First-principles data

Formula & Functional & Remark & Result \\
\hline
Pnma GdScO3(001) on Pm-3m KZnF3(110) & r²SCAN+rVV10 & - & work per unit area to separate the interface into two free surfaces 2.25 J/m2; shortest interfacial contact distance 1.93 Å; potential step due to the interface dipole -0.38 eV \\
Au(001) on LaAlO3(10−14) (rhombohedral perovskite structure) & r²SCAN+rVV10 & - & vertical distance across the interface 2.01 Å \\
TaPd$_2$–diamond (110) interface & r²SCAN & - & interfacial energy per unit area (γ$_{int}$) 4.19 J/m2 \\
Ge/Al$_{0.3125}$Ga$_{0.6875}$P$_{0.625}$Sb$_{0.375}$ heterostructure on Ge(110) & HSE06 with spin–orbit coupling & - & hole barrier from Ge into Al$_{0.3125}$Ga$_{0.6875}$P$_{0.625}$Sb$_{0.375}$ 0.479 eV; calculated E$_g$(Ge) 0.716 eV; calculated E$_g$(Al$_{0.3125}$Ga$_{0.6875}$P$_{0.625}$Sb$_{0.375}$) 1.295 eV \\
F$\bar{4}$3m InSb (110) grown on Fd$\bar{3}$m Mg$_2$GeO$_4$ (110) & r²SCAN+rVV10 & - & work per unit area to separate the interface into two free surfaces 0.98 J/m2; shortest interfacial contact distance 2.10 Å; potential step due to the interface dipole 0.29 eV \\
Ru–CdZnTe$_2$ (001) interface & r²SCAN & - & interfacial energy per unit area (γ$_{int}$) 1.46 J/m2 \\
Pm$\bar{3}$m TbHg (100) grown on Pnna GeAsSe (001) & r²SCAN+rVV10 & this method failed a lab check: work of separation & work per unit area to separate the interface into two free surfaces 3.23 J/m2 \\
Sr$_{0.5}$Pb$_{0.5}$ZrO$_3$/Ca$_{0.5}$Pb$_{0.5}$Zr$_{0.75}$Hf$_{0.25}$O$_3$ heterostructure on Sr$_{0.5}$Pb$_{0.5}$ZrO$_3$(001) & a dielectric-dependent hybrid with spin–orbit coupling & this method failed a lab check: barrier for electrons & electron barrier from Sr$_{0.5}$Pb$_{0.5}$ZrO$_3$ into Ca$_{0.5}$Pb$_{0.5}$Zr$_{0.75}$Hf$_{0.25}$O$_3$ 0.260 eV \\
Pnma Sb$_2$S$_3$ (100) with a Pm$\bar{3}$m Fe$_4$N (100) overlayer & r²SCAN+rVV10 with HSE06 band edges & this method failed a lab check: a barrier's change between two metals on one substrate & barrier height Φ$_{Bn}$ 0.14 eV; barrier height Φ$_{Bp}$ 1.64 eV \\
Im$\bar{3}$m Mo (110) grown on Pnma YScO$_3$ (100) & r²SCAN+rVV10 & this method failed a lab check: work of separation & work per unit area to separate the interface into two free surfaces 2.00 J/m2 \\
PtGa$_2$–ZnO (000$\bar{1}$) interface & r²SCAN & - & interfacial energy per unit area (γ$_{int}$) 0.98 J/m2 \\
La$_2$Sn$_5$–AlSb (001) interface & r²SCAN with HSE06 band edges & this method failed its lab check & barrier height Φ$_{Bn}$ 0.65 eV; barrier height Φ$_{Bp}$ 0.92 eV \\
Al0.625Ga0.375Sb/AlSb on AlSb(001) & HSE06 with spin–orbit coupling & - & electron barrier from Al$_{0.625}$Ga$_{0.375}$Sb into AlSb 0.064 eV; hole barrier from Al$_{0.625}$Ga$_{0.375}$Sb into AlSb 0.193 eV; calculated E$_g$(Al$_{0.625}$Ga$_{0.375}$Sb) 1.286 eV; calculated E$_g$(AlSb) 1.543 eV \\
amorphous Al$_{0.6}$Ti$_{0.4}$O$_{1.7}$/MoTe$_2$ monolayer interface & dielectric-dependent PBE0 & a learned potential made the glass; this method failed its lab check & calculated band gap of the dielectric 5.853 eV \\
amorphous La$_{0.7}$Ti$_{0.3}$ON$_{0.43}$/GaN interface & r²SCAN & a learned potential made the glass & insulator mass density ρ 5.390 g/cm³; electronic dielectric constant of the gate insulator 4.971 \\
HfB$_2$–GaN (10$\bar{1}$0) interface & r²SCAN with HSE06 band edges & this method failed its lab check & barrier height Φ$_{Bn}$ 0.58 eV; barrier height Φ$_{Bp}$ 2.58 eV \\
SrTiO$_3$/KTaO$_3$ heterostructure on SrTiO$_3$(001) & a dielectric-dependent hybrid with spin–orbit coupling & - & hole barrier from SrTiO$_3$ into KTaO$_3$ 0.529 eV; calculated E$_g$(SrTiO$_3$) 3.447 eV; calculated E$_g$(KTaO$_3$) 3.854 eV \\
Al on BAs(110) & r²SCAN & - & interfacial energy per unit area (γ$_{int}$) 0.95 J/m2 \\
R$\bar{3}$m Ba$_3$P$_2$O$_8$ (0001)/R$\bar{3}$ MgPSe$_3$ (0001) heterojunction & r²SCAN+rVV10 with HSE06 band edges & - & hole barrier from Ba$_3$P$_2$O$_8$ into MgPSe$_3$ 1.03 eV; electron barrier from MgPSe$_3$ into Ba$_3$P$_2$O$_8$ 5.09 eV \\
Pm-3m AuZn(111) on P63/mmc BN(0001) & r²SCAN+rVV10 & - & shortest interfacial contact distance 3.04 Å; potential step due to the interface dipole 0.92 eV \\
Im-3m W(110) on Ia-3 Pr2O3(110) & r²SCAN+rVV10 & - & shortest interfacial contact distance 1.85 Å; potential step due to the interface dipole 3.05 eV \\
Mo(110) on Ni2B(101) (CuAl2 structure) & r²SCAN+rVV10 & - & vertical distance across the interface 1.79 Å \\
P-3m1 SnS2(0001) on R-3m BaTiF6(11-20) & r²SCAN+rVV10 with HSE06 band edges & - & hole barrier from SnS$_2$ into BaTiF$_6$ 3.33 eV; electron barrier from BaTiF$_6$ into SnS$_2$ -1.02 eV \\
P2$_1$/m ZrS$_3$ (001)/P$\bar{3}$m1 La$_2$O$_2$S (0001) heterojunction & r²SCAN+rVV10 with HSE06 band edges & - & hole barrier from ZrS$_3$ into La$_2$O$_2$S -1.02 eV; electron barrier from La$_2$O$_2$S into ZrS$_3$ -3.13 eV \\
NiGa–4H-SiC (0001) interface & r²SCAN & - & interfacial energy per unit area (γ$_{int}$) 1.81 J/m2 \\
P2$_1$/c Ba$_2$TiO$_4$ (001)/Immm Li$_2$PdO$_2$ (001) heterojunction & r²SCAN+rVV10 with HSE06 band edges & - & hole barrier from Ba$_2$TiO$_4$ into Li$_2$PdO$_2$ -0.31 eV; electron barrier from Li$_2$PdO$_2$ into Ba$_2$TiO$_4$ 2.21 eV \\
AgMg (110) coating on CaMoO$_4$ (112) & r²SCAN+rVV10 with HSE06 band edges & - & barrier height Φ$_{Bn}$ 0.46 eV \\
Pm-3m FeNi3(100) on Pm-3m MgPd(100) & r²SCAN+rVV10 & - & work per unit area to separate the interface into two free surfaces 3.33 J/m2; shortest interfacial contact distance 2.39 Å; Φ(FeNi$_3$) − Φ(MgPd) 0.26 eV \\
Fm$\bar{3}$m K$_2$Se (110)/I4/mmm SrO$_2$ (001) heterojunction & r²SCAN+rVV10 with HSE06 band edges & - & hole barrier from K$_2$Se into SrO$_2$ 1.45 eV; electron barrier from SrO$_2$ into K$_2$Se -0.29 eV \\
P6$_3$/mmc Ti$_3$SiC$_2$ (0001) grown on P$\bar{4}$m2 AlGaAs$_2$ (112) [zincblende (110)] & r²SCAN+rVV10 & - & shortest interfacial contact distance 2.54 Å; potential step due to the interface dipole 0.36 eV \\
I$\bar{4}$2d CdSnAs$_2$ (110) grown on P2$_1$3 FeSi (110) & r²SCAN+rVV10 & - & work per unit area to separate the interface into two free surfaces 2.15 J/m2; shortest interfacial contact distance 2.37 Å; potential step due to the interface dipole -0.81 eV \\
amorphous ZrO$_{1.71}$N$_{0.19}$/WSe$_2$ monolayer interface & dielectric-dependent PBE0 & a learned potential made the glass; this method failed its lab check & calculated band gap of the dielectric 4.737 eV \\